Task: estimate the r2SCAN+rVV10 result for Ag1 Au1 Cl2 I2 (space group C2/c).
Answer: computed minimum vertical band gap in the presence of SOC 0.99 eV

Q: What does r2SCAN+rVV10 give for mercury dibromide (space group Cmc2<sub>1</sub>)?
A: The computed minimum vertical band gap in the presence of SOC is 2.56 eV.
In experiments on HgBr2 (Cmc21), the band gap is 3.6 eV.

Q: What does r2SCAN+rVV10 give for CuHgSCl (space group Pmma)?
A: The computed minimum vertical band gap in the presence of SOC is 1.10 eV.

Task: estimate the r²SCAN result for I1 In1 O8 Sc2 (space group Cmmm).
Answer: computed minimum vertical band gap in the presence of SOC 2.30 eV

Q: What does r2SCAN+rVV10 give for InHfF5 (space group Immm)?
A: The computed minimum vertical band gap in the presence of SOC is 4.62 eV.

Q: What does r2SCAN+rVV10 give for Li3RaSb2 (space group C2/m)?
A: The computed minimum vertical band gap in the presence of SOC is 0.68 eV.

Task: estimate the r2SCAN+rVV10 result for As1 Ba2 Mg1 Sb1 (space group Cmc2<sub>1</sub>).
Answer: computed minimum vertical band gap in the presence of SOC 1.31 eV

Q: What does r2SCAN+rVV10 give for Cl6 K1 Sb1 (space group C2/c)?
A: The computed minimum vertical band gap in the presence of SOC is 2.41 eV.

Task: estimate the r²SCAN result for Lu1 O4 Pa1 (space group P4/mmm).
Answer: computed minimum vertical band gap in the presence of SOC 2.64 eV

Q: What does r2SCAN+rVV10 give for Cs2Li2TiTe4 (space group C222)?
A: The computed minimum vertical band gap in the presence of SOC is 1.50 eV.

Q: What does r2SCAN+rVV10 give for As1 Li1 Ra1 (space group P6<sub>3</sub>/mmc)?
A: The computed minimum vertical band gap in the presence of SOC is 1.00 eV.

Q: What does r2SCAN+rVV10 give for Br5 Cl1 Cs2 Sn1 (space group I4mm)?
A: The computed minimum vertical band gap in the presence of SOC is 1.69 eV.